compound  symmetry  method  remark  result
Ca5Si3  #140  r2SCAN + spin-orbit coupling  The undoped crystal's own electrons and holes change the coefficient by 10 μV/K or more up to 10²¹ per cm³ at 300 K, up to 10²¹ at 600 K and up to 10²¹ at 900 K, and the second set's often at heavier doping and lower temperature too. Those values, of which some even have their sign reversed, hang on the overlap, and on giving electrons and holes the same relaxation time. r2SCAN can close a real gap. HSE06 gives these bands no gap  intrinsic Seebeck coefficient at room temperature 6 μV K⁻¹; intrinsic Seebeck coefficient at 600 K -18 μV K⁻¹; intrinsic Seebeck coefficient at 900 K -33 μV K⁻¹
L12 TiAl3  Pm-3m  r²SCAN  -  highest phonon energy ħω_max 46 meV
Dy2O7V2  #227  r2SCAN+U  -  formation energy per atom -3.23 eV atom⁻¹
Li2ZrN2 (lithium zirconium nitride)  #164  r²SCAN  without LO-TO splitting  highest Γ-point phonon frequency 639 cm-1